{"formula": "MnNi3Al2", "sg": "I4/mmm", "case": "I4/mmm ordering, 56% unlike pairs", "xc": "MACE-MPA-0 (machine-learned potential)", "E − E(P4/mmm ordering) [meV/atom]": -24.61}
{"formula": "Re2MoO9", "sg": "I4/mmm", "case": "I4/mmm order with 56% unlike pairs", "xc": "r²SCAN", "remark": "doubtful: it includes the strain energy of another functional's geometry", "E − E(P4/mmm ordering) [meV/atom]": -5.462}
{"formula": "TeSe", "sg": "Cmcm", "xc": "PET-MAD-S 1.6 (machine-learned potential)", "E − E(P4/mmm ordering) [meV/atom]": -20.76}
{"formula": "CsSnI2Br", "sg": "P4/mmm", "case": "chemically ordered, Pmmm", "xc": "GGA-PBE", "remark": "doubtful: it includes the strain energy of another functional's geometry", "E − E(P4/mmm ordering) [meV/atom]": -0.082}
{"formula": "ordered PbS0.25Se0.75", "sg": "Imma", "xc": "SCAN", "remark": "doubtful: it includes the strain energy of another functional's geometry", "E − E(P4/mmm ordering) [meV/atom]": -0.923}
{"formula": "ordered Sc0.5Al0.5N", "sg": "Fd-3m", "xc": "GGA-PBEsol", "E − E(P4/mmm ordering) [meV/atom]": -98.21}
{"formula": "ordered Zr0.25Ti0.75N", "sg": "Imma", "xc": "LDA", "remark": "doubtful: it includes the strain energy of another functional's geometry", "E − E(P4/mmm ordering) [meV/atom]": -0.199}
{"formula": "ordered PbS0.5Se0.5", "sg": "Fd-3m", "xc": "GGA-PBE", "remark": "doubtful: it includes the strain energy of another functional's geometry", "E − E(P4/mmm ordering) [meV/atom]": -8.851}
{"formula": "ScGaN2", "sg": "R-3m", "xc": "GGA-PBEsol", "E − E(P4/mmm ordering) [meV/atom]": -59.30}
{"formula": "CaMgO2", "sg": "R-3m", "xc": "SevenNet-0 (machine-learned potential)", "E − E(P4/mmm ordering) [meV/atom]": -60.53}
{"formula": "Hf2RuNi", "sg": "Cmmm", "xc": "PET-OMat-S (machine-learned potential)", "E − E(P4/mmm ordering) [meV/atom]": -3.712}
{"formula": "SnPbS2", "sg": "R-3m", "xc": "MACE-MPA-0 (machine-learned potential)", "E − E(P4/mmm ordering) [meV/atom]": -0.843}
{"formula": "ordered Mg0.25Cd0.25Zn0.5O", "sg": "P4mm", "xc": "PBE+D3", "E − E(P4/mmm ordering) [meV/atom]": 1.501}